First-principles data

1. Ir3VTi4 (I4/mmm): r2SCAN phonon-limited basal-plane resistivity at 300 K 31.07 μΩ-cm, 300 K lattice-scattering resistivity along c 43.69 μΩ-cm, electron-phonon coupling constant λ 0.202, electronic MFP λ_e (T = 300 K) 11.17 nm
2. IrTa8 (I4/mmm), constrained to the V8Ir lattice: optB88-vdW DOS within ~0.2 eV of E_F 0.505 states/eV per atom
3. AlPt2CdBa (I-4m2): AM05 formation enthalpy -0.6 eV atom⁻¹
4. SnGe3Si6 (R3m), biaxially strained by +2.4% in the (0001) plane: r2SCAN strain perpendicular to the (0001) plane -0.865 %
5. CuKH2 (C2/m): PBEsol formation enthalpy -0.2 eV atom⁻¹
6. SnW2S3Se3 (Cm): HSE06+D3(BJ) theoretical minimum direct energy gap 0.921 eV, harmonic average of the effective mass of holes over crystal directions 0.765 mₑ
7. CuNb2 (P4/nmm), constrained to the Nb2Au lattice: PBEsol intrinsic resistivity at 300 K 36 μΩ-cm
8. GaV4Ge (P4/mmm), biaxially strained by -2% in the (001) plane: PBEsol DOS within ~0.2 eV of E_F 0.726 states/eV per atom, energy relative to the unstrained structure 11.56 meV per atom, mean in-plane stress σ_∥ (positive = tensile) -7.223 GPa
9. AlGe2Sb (I-42d): PBEsol formation enthalpy 0.1 eV atom⁻¹
10. Al2VF4 (I4/mmm): r2SCAN elastic tensor component C11 160.6 GPa, elastic tensor component C12 37.24 GPa, elastic tensor component C13 17.26 GPa, elastic tensor component C33 146.4 GPa, elastic tensor component C44 18.41 GPa, maximum atom-resolved spin moment 1.903 μB
11. SrRhGa (P4/nmm): HSE06 frequency of the lowest Γ-point optical mode (negative values denote imaginary frequencies) 91.82 1/cm
12. Bi2CdTe2Se2 (C2): HSE06 theoretical E_gap 0.7 eV
13. Zn4CdS3Te2 (R3m), biaxially strained by -0.75% in the (11-20) plane: PET-OMAD-S (machine-learned potential) energy relative to the unstrained structure 0.842 meV per atom, mean in-plane stress σ_∥ (positive = tensile) -0.764 GPa
14. MgBaNF (P4/nmm): r2SCAN atomic volume 17 Å^3/atom
15. SnW3Se4Te4 (Pmm2): rVV10 DOS within ~0.4 eV of E_F 0.333 states/eV per atom, G_H 17.79 GPa, aggregate Young's modulus Y (VRH) 46.07 GPa, Hill-averaged Poisson ratio 0.295
16. Mn2Ni3Co (P2/m): PBEsol+DMFT (remark: not the ground state) maximum PM-phase persistent d-shell moment 3.015 μB, max. instantaneous d moment 3.307 μB